Formula & Space group & Functional & Cohesive-energy deficit in the random-phase approximation (RPA) [eV atom⁻¹] \\
\hline
Sb2TeS2O14 & C2/m & derived from diffusion Monte Carlo on cohesion (with LDA's fixed nodes) and from the RPA on formation and cohesion (on r²SCAN's orbitals) & 0.25 \\
silica & P3121 & derived from diffusion Monte Carlo on cohesion (with LDA's fixed nodes) and from the RPA on formation and cohesion (on r²SCAN's orbitals) & 0.37 \\
AlSi5B23 & P1 & derived from diffusion Monte Carlo on cohesion (with LDA's fixed nodes) and from the RPA on formation and cohesion (on r²SCAN's orbitals) & 0.37 \\
cristobalite-like boron phosphate & - & derived from diffusion Monte Carlo on cohesion (with LDA's fixed nodes) and from the RPA on formation and cohesion (on r²SCAN's orbitals) & 0.36 \\
magnesium hexafluorosilicate & R-3 & derived from diffusion Monte Carlo on cohesion (with LDA's fixed nodes) and from the RPA on formation and cohesion (on r²SCAN's orbitals) & 0.23 \\
Al2CaSiC3 & Pnma & derived from diffusion Monte Carlo on cohesion (with LDA's fixed nodes) and from the RPA on formation and cohesion (on r²SCAN's orbitals) & 0.29 \\
Al2CaC2 & P-3m1 & derived from diffusion Monte Carlo on cohesion (with LDA's fixed nodes) and from the RPA on formation and cohesion (on r²SCAN's orbitals) & 0.34 \\
beta-magnesium arsenide & P-3m1 & derived from diffusion Monte Carlo on cohesion (with LDA's fixed nodes) and from the RPA on formation and cohesion (on r²SCAN's orbitals) & 0.12 \\
icosahedral boron arsenide (B6As) & - & derived from diffusion Monte Carlo on cohesion (with LDA's fixed nodes) and from the RPA on formation and cohesion (on r²SCAN's orbitals) & 0.41 \\
AlAsF6 & R-3 & derived from diffusion Monte Carlo on cohesion (with LDA's fixed nodes) and from the RPA on formation and cohesion (on r²SCAN's orbitals) & 0.22 \\
Sr3C3I2 & Cmcm & derived from diffusion Monte Carlo on cohesion (with LDA's fixed nodes) and from the RPA on formation and cohesion (on r²SCAN's orbitals) & 0.30 \\
wurtzite BeO & P63mc & derived from diffusion Monte Carlo on cohesion (with LDA's fixed nodes) and from the RPA on formation and cohesion (on r²SCAN's orbitals) & 0.19 \\
B3AsO6 & R3 & derived from diffusion Monte Carlo on cohesion (with LDA's fixed nodes) and from the RPA on formation and cohesion (on r²SCAN's orbitals) & 0.35 \\
B4N4Se3 & P2 & derived from diffusion Monte Carlo on cohesion (with LDA's fixed nodes) and from the RPA on formation and cohesion (on r²SCAN's orbitals) & 0.30 \\
lithium hexafluoroarsenate & R-3 & derived from diffusion Monte Carlo on cohesion (with LDA's fixed nodes) and from the RPA on formation and cohesion (on r²SCAN's orbitals) & 0.24 \\
B2SF4 & C2 & derived from diffusion Monte Carlo on cohesion (with LDA's fixed nodes) and from the RPA on formation and cohesion (on r²SCAN's orbitals) & 0.33 \\